First-principles data

When CdZnTeI2 (Imm2) is calculated with Meep, on r2SCAN with the gap of HSE06, the wire-grid extinction ratio at 193 nm is 33.1 dB and the wire-grid transmittance at 193 nm is 26 %.
When Mo2O8Th (P-3m1, no. 164) is calculated with DFT (r2SCAN), the bulk modulus is 20 GPa.